Computed values

Formula; Space group; System; Theory; Remark; Formation energy E_f of the most favorable swap defect between two different elements [eV]
monoclinic Ni2V2O7; P2_1/c; -; r2SCAN+U; -; 2.78
CdPoO3; R-3; elements: metals; DFT-r2SCAN; -; -0.05
rhombohedral CsCrGeSeS3; R-3; elements: metals; DFT-r2SCAN; -; 2.38
orthorhombic GeTeSe; I2_12_12_1; elements: metals; r2SCAN+rVV10; -; 2.46
orthorhombic LaGaSe3; Pnma; elements: metals; DFT-r2SCAN; -; 2.04
sulvanite-type Cu3TaTe4; -; elements: metals; r2SCAN+rVV10; another defect is cheaper; 3.00
orthorhombic Mn2CoGa; Imm2; -; DFT-r2SCAN; -; 0.51
thiospinel CuRh2S4; -; -; DFT-r2SCAN; -; 1.65
orthorhombic IrSbS; Pmn2_1; elements: metals; r2SCAN+rVV10; -; 4.56
tetragonal Fe5ZnB2; I4/mcm; elements: metals; DFT-r2SCAN; -; 1.07
monoclinic Sb2TeSe3; P2_1/m; elements: metals; r2SCAN+rVV10; -; 0.80
tetragonal CsCdAs; P4/nmm; elements: metals; r2SCAN+rVV10; -; 3.54
hexagonal Ti2SiC; P6_3/mmc; -; DFT-r2SCAN; -; 3.56
tetragonal TbFeSi; P4/nmm; elements: metals; DFT-r2SCAN; -; 2.17
rhombohedral W3TeSe5; R3m; elements: metals; r2SCAN+rVV10; -; 7.41
half-Heusler ZrPtSn; -; elements: metals; DFT-r2SCAN; -; 4.32